First-principles data

bare GaN (10-10) slab subjected to +3.0% in-plane strain, neutral O atom on N's site, 1.40 nm² simulation cell
functional: r²SCAN+rVV10
remark: this method missed its lab check; includes a rearrangement of the surface; may include the trapping of the dopant's carrier
ΔE(6→4), negative when favorable: -0.06 eV

GaAs(111)B-2×2 free of foreign adsorbates, neutral Si atom on Ga's site, 1.66 nm² simulation cell
functional: rev-vdW-DF2//r²SCAN+rVV10
remark: r2SCAN+rVV10 missed its lab check
ΔE(6→4), negative when favorable: 0.03 eV

clean GaN(0001)-2×2 with Ga adatoms, neutral As atom on N's site, 1.05 nm² cell
functional: RPBE//r²SCAN+rVV10
remark: r2SCAN+rVV10 missed its lab check; includes a rearrangement of the surface
ΔE(6→4), negative when favorable: -0.51 eV

SiC (4H polytype, (000-1) face, H-covered), neutral As atom on Si's site, computational cell spanning 0.98 nm^2
functional: r²SCAN+rVV10
remark: this method missed its lab check; a state is metallic, and so sensitive to the k-mesh
segregation energy from the sixth atomic layer to the fourth atomic layer (negative if favourable): 0.06 eV